| formula | case | method | remark | result |
|---|---|---|---|---|
| ZnEt2 adsorbed on fluorinated α-Al2O3(0001), with 5.1 terminal F and 5.1 bridging F per nm² | molecular adsorbate, areal density 0.73 nm⁻² | ωB97M-V//r2SCAN+rVV10 | not checked against measurements; at best metastable, as a reacted form is lower in r2SCAN+rVV10; a bond of the surface opens | adsorption energy (negative if bound) -0.75 eV |
| AlH3(N(CH3)3) adsorbed on Al/Co-terminated CoAl(110) precovered with 6.6 CO per nm² | 0.91 nm² cell | optB88-vdW//rev-vdW-DF2 | the same calculation in rev-vdW-DF2 missed its lab check on clean surfaces | adsorption energy E_ads (negative = bound) -2.91 eV |
| Ta(NtBu)(NEt2)3 adsorbed on Si(100)-(2×1), with one NH2 and one H on each dimer, and every NH2 on the same side of the row | molecular adsorbate, areal density 0.42 nm⁻² | rev-vdW-DF2//r2SCAN+rVV10 | not checked against measurements | adsorption energy (negative if bound) -0.79 eV |
| TiF4 on the Si-terminated (111) facet of TiSi2 (C54 structure) after preadsorption of 3.7 N(CH3)2 per nm² | simulation cell of 1.36 nm² in the surface plane | optB88-vdW//rev-vdW-DF2 | the same calculation in rev-vdW-DF2 missed its lab check on clean surfaces | adsorption energy E_ads (negative = bound) -0.51 eV; E_ads − E_ads(clean surface), positive if weaker -0.20 eV |